gas-phase dissociative ionization e⁻ + Zn(OH)(hfac) → Zn(hfac)⁺ + OH + 2 e⁻, hfac: hexafluoroacetylacetonato by ωB97M-V//ωB97X-D3(BJ) (remark: not checked against measurements) → thermochemical threshold at 0 K 11.92 eV
gas-phase dissociative ionization e⁻ + Hmmp → CH3OCH2C(CH3)OH + CH3⁺ + 2 e⁻, parent molecule: 1-methoxy-2-methyl-2-propanol by CCSD(T)//ωB97X-D3(BJ) → thermochemical threshold at 0 K 13.47 eV
dissociative ionization of gas-phase SbH3 by electron impact to give SbH2⁺ + H + 2e⁻ by CCSD(T)//ωB97X-D3(BJ) (remark: not checked against measurements) → thermochemical threshold at 0 K 11.37 eV
the gas-phase dissociative ionization e⁻ + YF2 → YF + F⁺ + 2 e⁻ by r²SCAN-D4//ωB97X-D3(BJ) (remark: not checked against measurements) → thermochemical threshold at 0 K 24.26 eV
gas-phase dissociative ionization e⁻ + SiCl2(OSiMe3) → SiCl(OSiMe3) + Cl⁺ + 2 e⁻ by PBE0-D3(BJ)//ωB97X-D3(BJ) (remark: not checked against measurements) → thermochemical threshold at 0 K 15.93 eV
dissociative ionization of gas-phase InCl2(AsH3) by electron impact to give InCl(AsH3)⁺ + Cl + 2e⁻ by B2GP-PLYP-D3(BJ)//ωB97X-D3(BJ) (remark: not checked against measurements) → thermochemical threshold at 0 K 10.32 eV
the gas-phase dissociative electron attachment e⁻ + IrOCl3 → IrOCl2⁻ + Cl by CCSD(T)//ωB97X-D3(BJ) (remark: not checked against measurements; some of this molecule's thresholds have a large triples correction) → thermochemical threshold at 0 K -0.74 eV
gas-phase EI fragmentation P(CF3)3 + e⁻ → [P(CF3)2]⁺ (rearrangement ion) + CF3 + 2e⁻ by r²SCAN-D4//ωB97X-D3(BJ) (remark: not checked against measurements) → thermochemical threshold at 0 K 11.21 eV